First-principles data

According to hybrid DFT (HSE06), a near-interface V_O plus N for SiO2 on Si(001) (interface model 3) (d_int = 0.4 Å (in a-SiO2, from interface #1)) (remark: one site in one model; shallow levels aren't counted; the defect moves or rebonds away from this site; its rebonding leaves an atom further out short of a bond) has an equilibrium charge state at E_F = E_VBM of Si of 1 e and a charge state of lowest formation energy at the Si conduction band minimum of 0.00 e.